## silicon (001) (clean, 2x1 reconstruction), band of the Si-H stretch of SiH bonded to three Si (one mode per cell) at the reacting site after the step GeH4(g) → GeH3* + H* (at the two atoms of one dimer (bare Si and bare Si)), 2.4 nm² surface cell
GGA-PBEsol results
remark: not checked against measurements; the product may have lower forms; rough, from few k-points
IR band intensity per simulation cell (sum over both field directions parallel to the surface): 2.0 km/mol

## hydroxylated (101) face of α-cristobalite SiO₂ with 4.9 OH nm⁻² present as single silanols, band of the C-C stretch of CH bonded to two C and Hf (2 modes per cell) at the reacting site after the step O-H* + HfCp(NMe2)3 → O-Hf(C5H5)(NMe2)2* + HNMe2, 1.6 nm² surface cell
GGA-PBEsol results
remark: not checked against measurements; the product may have lower forms; rough, from few k-points
IR band intensity per simulation cell (sum over both field directions parallel to the surface): 1.9 km/mol